{"formula": "BaTeSe2", "sg": "C2/c", "case": "(001) surface, 7.2 Å film", "xc": "HSE12", "valence band maximum below the vacuum level [eV]": 5.32}
{"formula": "TiMnFeAl", "sg": "F-43m", "case": "(110) surface, 8.2 Å film", "xc": "DFT (PBEsol)", "remark": "doubtful", "net magnetic moment μ [μ_B/atom]": 0.68}